DFT results

1. amorphous Si0.7Nb0.3O2.15 on monolayer MoS2: dielectric-dependent PBE0 (remark: a learned potential made the glass; this method failed its lab check) calculated insulator gap 7.557 eV
2. Sc0.7Hf0.3O1.65–Si interface: dielectric-dependent PBE0 (remark: a learned potential made the glass; this method failed its lab check) calculated insulator gap 5.967 eV
3. Ga0.6Ta0.4O1.9–Si interface: dielectric-dependent PBE0 (remark: a learned potential made the glass; this method failed its lab check) calculated insulator gap 5.892 eV
4. TixSi1−xO2 (x = 0.9)–Si3Ge interface: dielectric-dependent PBE0 (remark: a learned potential made the glass; this method failed its lab check) calculated insulator gap 5.001 eV
5. TixSi1−xO2 (x = 0.6)–4H-SiC interface: dielectric-dependent PBE0 (remark: a learned potential made the glass) calculated insulator gap 6.119 eV
6. Sc2O3–Si3Ge interface: dielectric-dependent PBE0 (remark: a learned potential made the glass; this method failed its lab check) calculated insulator gap 5.777 eV
7. SiO2–GaN interface: dielectric-dependent PBE0 (remark: a learned potential made the glass) calculated insulator gap 9.830 eV
8. Sc2O3–InGaSb2 interface: dielectric-dependent PBE0 (remark: a learned potential made the glass; this method failed its lab check) calculated insulator gap 5.777 eV